First-principles data

Calculations on an isolated system of one neutral phosphorus atom and one neutral lanthanum atom (lowest-energy state found, with respect to the isolated atoms) with scalar-relativistic CCSD(T) (remark: not checked against measurements; less sure, as one determinant describes the pair poorly) yield an interatomic potential energy U(r) at r = 1.6 Å of 11.79 eV. With scalar-relativistic PBE0, we obtain for an isolated system of one neutral helium atom and one neutral germanium atom (lowest-energy state found, with respect to the isolated atoms) (remark: not checked against measurements) an interatomic potential energy U(r) at r = 0.7 Å of 54.39 eV, an interatomic potential energy U(r) at r = 0.8 Å of 33.05 eV, an interatomic potential energy U(r) at r = 0.9 Å of 20.30 eV, an interatomic potential energy U(r) at r = 1 Å of 12.64 eV, an interatomic potential energy U(r) at r = 1.1 Å of 8.007 eV and an interatomic potential energy U(r) at r = 1.2 Å of 5.161 eV. With scalar-relativistic MP2, we obtain for an isolated system of one neutral bromine atom and one neutral niobium atom (lowest-energy state found, with respect to the isolated atoms) (remark: not checked against measurements) an interatomic potential energy U(r) at r = 1.5 Å of 19.33 eV, an interatomic potential energy U(r) at r = 1.6 Å of 11.11 eV, an interatomic potential energy U(r) at r = 2 Å of -2.066 eV and an interatomic potential energy U(r) at r = 2.2 Å of -3.695 eV. With scalar-relativistic ωB97M-V, we obtain for an isolated system of one neutral technetium atom and one neutral cesium atom (lowest-energy state found, with respect to the isolated atoms) (remark: not checked against measurements) an interatomic potential energy U(r) at r = 2.4 Å of 0.247 eV and an interatomic potential energy U(r) at r = 2.6 Å of -0.230 eV. With scalar-relativistic ωB97M-V, we obtain for an isolated system of one neutral lanthanum atom and one neutral hafnium atom (lowest-energy state found, with respect to the isolated atoms) (remark: not checked against measurements) an interatomic potential energy U(r) at r = 0.4 Å of 8573.9 eV, an interatomic potential energy U(r) at r = 0.45 Å of 5906.9 eV, an interatomic potential energy U(r) at r = 0.5 Å of 4211.7 eV, an interatomic potential energy U(r) at r = 0.6 Å of 2292.4 eV, an interatomic potential energy U(r) at r = 0.7 Å of 1304.8 eV and an interatomic potential energy U(r) at r = 0.8 Å of 772.5 eV. With scalar-relativistic PBE0, we obtain for an isolated system of one neutral yttrium atom and one neutral lutetium atom (lowest-energy state found, with respect to the isolated atoms) (remark: not checked against measurements) an interatomic potential energy U(r) at r = 0.35 Å of 9367.1 eV, an interatomic potential energy U(r) at r = 0.4 Å of 6409.8 eV, an interatomic potential energy U(r) at r = 0.45 Å of 4518.2 eV, an interatomic potential energy U(r) at r = 0.5 Å of 3225.1 eV, an interatomic potential energy U(r) at r = 0.6 Å of 1679.4 eV and an interatomic potential energy U(r) at r = 0.7 Å of 945.2 eV. Calculations on an isolated system of one neutral silver atom and one neutral lutetium atom (lowest-energy state found, with respect to the isolated atoms) with scalar-relativistic ωB97M-V (remark: not checked against measurements) yield an interatomic potential energy U(r) at r = 0.9 Å of 381.9 eV, an interatomic potential energy U(r) at r = 1 Å of 232.6 eV, an interatomic potential energy U(r) at r = 1.1 Å of 145.5 eV, an interatomic potential energy U(r) at r = 1.2 Å of 92.78 eV, an interatomic potential energy U(r) at r = 1.3 Å of 59.82 eV and an interatomic potential energy U(r) at r = 1.4 Å of 38.63 eV. Calculations on an isolated system of one neutral krypton atom and one neutral palladium atom (lowest-energy state found, with respect to the isolated atoms) with scalar-relativistic Hartree-Fock (remark: not checked against measurements) yield an interatomic potential energy U(r) at r = 0.3 Å of 10044.0 eV, an interatomic potential energy U(r) at r = 0.35 Å of 6778.0 eV, an interatomic potential energy U(r) at r = 0.4 Å of 4815.9 eV, an interatomic potential energy U(r) at r = 0.45 Å of 3401.6 eV, an interatomic potential energy U(r) at r = 0.5 Å of 2433.1 eV and an interatomic potential energy U(r) at r = 0.6 Å of 1354.5 eV. With scalar-relativistic Hartree-Fock, we obtain for an isolated system of one neutral manganese atom and one neutral tantalum atom (lowest-energy state found, with respect to the isolated atoms) (remark: not checked against measurements; lacks spin-orbit coupling, which matters here) an interatomic potential energy U(r) at r = 1 Å of 127.9 eV, an interatomic potential energy U(r) at r = 1.1 Å of 78.01 eV, an interatomic potential energy U(r) at r = 1.2 Å of 48.81 eV, an interatomic potential energy U(r) at r = 1.3 Å of 31.49 eV, an interatomic potential energy U(r) at r = 1.4 Å of 20.94 eV and an interatomic potential energy U(r) at r = 1.5 Å of 14.42 eV. With scalar-relativistic r2SCAN, we obtain for an isolated pair of neutral Se and Sr atoms (lowest electronic state found, relative to the separate atoms) (remark: not checked against measurements) an interatomic potential energy U(r) at r = 0.3 Å of 8259.3 eV, an interatomic potential energy U(r) at r = 0.35 Å of 5585.7 eV, an interatomic potential energy U(r) at r = 0.4 Å of 3870.6 eV, an interatomic potential energy U(r) at r = 0.45 Å of 2771.1 eV, an interatomic potential energy U(r) at r = 0.5 Å of 2057.1 eV and an interatomic potential energy U(r) at r = 0.6 Å of 1126.0 eV. Calculations on an isolated pair of neutral Li and Cl atoms (lowest electronic state found, relative to the separate atoms) with scalar-relativistic ωB97M-V (remark: not checked against measurements) yield an interatomic potential energy U(r) at r = 0.6 Å of 97.11 eV, an interatomic potential energy U(r) at r = 0.7 Å of 61.32 eV, an interatomic potential energy U(r) at r = 0.8 Å of 41.60 eV, an interatomic potential energy U(r) at r = 0.9 Å of 29.05 eV, an interatomic potential energy U(r) at r = 1 Å of 19.41 eV and an interatomic potential energy U(r) at r = 1.1 Å of 11.86 eV. With scalar-relativistic CCSD(T), we obtain for an isolated system of one neutral sulfur atom and one neutral palladium atom (lowest-energy state found, with respect to the isolated atoms) (remark: not checked against measurements) an interatomic potential energy U(r) at r = 0.25 Å of 7921.2 eV, an interatomic potential energy U(r) at r = 0.3 Å of 5255.5 eV, an interatomic potential energy U(r) at r = 0.35 Å of 3653.5 eV, an interatomic potential energy U(r) at r = 0.4 Å of 2552.2 eV, an interatomic potential energy U(r) at r = 0.45 Å of 1825.4 eV and an interatomic potential energy U(r) at r = 0.5 Å of 1341.3 eV.